CuHFCl (R3m), Co_Cu, under -1% of biaxial strain in the (0001) plane (on the ordered crystal's own axes), 1 in 8 by PBE+D3(BJ) => net spin moment of the cell 2 μB, largest spin moment on one atom 1.829 μB
Mg4AsCl5 (P31m), Te_Cl (site 2 of 2), 1 in 15 by PBE+D3(BJ) => net spin moment of the cell 1 μB, largest spin moment on one atom 0.397 μB
1:2 ordered perovskite Ba3MgNb2O9, Ti_Nb, 25% Ti by optB88-vdW+U (remark: doubtful: the cells may be in different spin or electronic states, so their differences needn't come from the stated change) => net spin moment of the cell 0.500 μB, largest spin moment on one atom 0.079 μB
Fe7Ru (Im-3m), neutral V_Ru, 32-atom cell by DFT (PBEsol) (remark: doubtful) => net spin moment of the cell 65.47 μB
ordered Ge1.5Si1.5N4 (P-6), neutral Si_N (next to 2 Ge and 1 Si), 28-atom cell by DFT (PBEsol) (remark: doubtful) => net spin moment of the cell 0.333 μB, largest spin moment on one atom 0.039 μB
α-Si3N4, S_N (site 3 of 4), 1 in 16 by PBE+D3(BJ) => net spin moment of the cell 1 μB, largest spin moment on one atom 0.573 μB
WTe2, Sc_W in a sheet, 1 in 12 by r2SCAN+rVV10 (remark: doubtful) => net spin moment of the cell 3 μB
ordered AlAs0.5Sb0.5 (R3m), neutral V_Al (next to 1 As and 3 Sb), 28-atom cell by r2SCAN meta-GGA (remark: doubtful) => net spin moment of the cell 1.073 μB